First-principles data

1. Y2Os3Be [R-3m, no. 166]: r2SCAN, for the best-conducting or the mean polarisation first plasmon energy Ep (best-conducting or mean polarisation) 16.53 eV